Computed values

r2SCAN gives NbNiSn in F$\bar{4}$3m, cubic a volume per atom of 17.8 Å3/atom.
sX-LDA predicts that Sn$_{2}$HfSiO$_{6}$ in R3, rhombohedral has a volume per atom of 14.6 Å3/atom.